With r²SCAN, we obtain for a (102) slab of CaCu₄P₃ (space group #123) (top layer Cu, then P) a tensile surface stress τ averaged over in-plane directions of 0.8 N/m.

Calculations on a (110) slab of RuAl₆ (space group #63) (top layer Al, then 2 Al) with r²SCAN yield a tensile surface stress τ averaged over in-plane directions of 2.6 N/m.

Calculations on a (111) slab of BaVO₃ (space group #221) (top layer a half-occupied layer of V, then BaO₃) with r²SCAN yield a tensile surface stress τ averaged over in-plane directions of -2.9 N/m.

Calculations on a (101) slab of GdCo₂Si₂ (space group #139) (top layer a half-occupied layer of Gd, then Co) with r²SCAN yield a tensile surface stress τ averaged over in-plane directions of 0.5 N/m.

Calculations on a (110) slab of Hf₂CuSi₄ (space group #63) (top layer Hf, then Si, Si and Cu) with r²SCAN yield a tensile surface stress τ averaged over in-plane directions of 1.0 N/m.

With r²SCAN, we obtain for a (110) slab of ScFe₂ (space group #227) (top layer a half-occupied layer of Fe, then ScFe) a tensile surface stress τ averaged over in-plane directions of 0.6 N/m.

With r²SCAN, we obtain for a (100) slab of EuPdTl₂ (space group #63) (top layer EuPdTl₂, then EuPdTl₂) a tensile surface stress τ averaged over in-plane directions of 0.7 N/m.

Calculations on the (10-10) surface of Rb2Mo3O9(SeO3) (space group P63) (ending in O (out of MoO4) over half a plane of Se, O, MoO3 (out of MoO4) and MoO2) with r²SCAN yield a tensile surface stress τ averaged over in-plane directions of 0.6 N/m.

With r²SCAN, we obtain for a (100) slab of W₂Ga₅ (space group #127) (top layer a half-occupied layer of Ga, then Ga and W) a tensile surface stress τ averaged over in-plane directions of 2.2 N/m.

With r²SCAN, we obtain for the (100) surface of BaZn13 (space group Fm-3c) (ending in half a plane of Ba over 2 Zn) a tensile surface stress τ averaged over in-plane directions of 1.2 N/m.

With r²SCAN, we obtain for a (001) slab of BaPtAs₂ (space group #63) (top layer BaPtAs₂, then BaPtAs₂) a tensile surface stress τ averaged over in-plane directions of 0.9 N/m.

Calculations on a (001) slab of Ta₂W (space group #139) (top layer Ta, then W) with r²SCAN yield a tensile surface stress τ averaged over in-plane directions of 1.7 N/m.

With r²SCAN, we obtain for a (110) slab of Mo₂B₃ (space group #63) (top layer Mo, then Mo and B) a tensile surface stress τ averaged over in-plane directions of 2.3 N/m.

Calculations on a (10-10) slab of ErCuGe (space group #186) (top layer CuGe, then 2 Er) with r²SCAN yield a tensile surface stress τ averaged over in-plane directions of 0.9 N/m.

Calculations on a (110) slab of half-Heusler MnNiSb (space group #216) (top layer MnNiSb, then MnNiSb) with r²SCAN yield a tensile surface stress τ averaged over in-plane directions of 1.1 N/m.

Calculations on a (10-14) slab of InSbSe₂ (space group #166) (top layer InSbSe₂, then InSbSe₂) with r²SCAN+rVV10 yield a tensile surface stress τ averaged over in-plane directions of 0.1 N/m.

Calculations on a (110) slab of B2 YMg (space group #221) (top layer YMg, then YMg) with r²SCAN yield a tensile surface stress τ averaged over in-plane directions of 0.3 N/m.

Calculations on a (110) slab of Au₂TiAl (space group #225) (top layer Au₂TiAl, then Au₂TiAl) with r²SCAN yield a tensile surface stress τ averaged over in-plane directions of 3.0 N/m.

Calculations on a (10-10) slab of YZnGe (space group #194) (top layer 0.5 Y (out of 2 Y), then Zn (out of ZnGe), Ge (out of ZnGe), 1.5 Y (out of 2 Y) and ZnGe) with r²SCAN yield a tensile surface stress τ averaged over in-plane directions of 1.0 N/m.

With r²SCAN+rVV10, we obtain for the (110) surface of rock-salt SnTe (space group Fm-3m) (ending in half a plane of SnTe over SnTe) a tensile surface stress τ averaged over in-plane directions of 0.0 N/m.

With r²SCAN, we obtain for the (001) surface of RbNbO3 (space group P-1) (ending in half a plane of Rb over Rb and O) a tensile surface stress τ averaged over in-plane directions of 0.0 N/m.

Calculations on the (010) surface of Cd4Te3S (space group Pmn21) (ending in Cd over Te) with r²SCAN+rVV10 yield a tensile surface stress τ averaged over in-plane directions of 0.0 N/m.

Calculations on a (001) slab of Ba₂TiS₄ (space group #62) (top layer Ba, then 2 S) with r²SCAN+rVV10 yield a tensile surface stress τ averaged over in-plane directions of 0.1 N/m.

Calculations on a (001) slab of scheelite strontium tungsten oxide (top layer 2 O, then SrW) with r²SCAN yield a tensile surface stress τ averaged over in-plane directions of 0.9 N/m.